- orthorhombic SnSi3C2Ge2 [Fmm2, orthorhombic], (110) face, 9.8 Å film: DFT-LDA (remark: doubtful: it includes the strain energy of another functional's geometry) E_surf 1.1 J/m2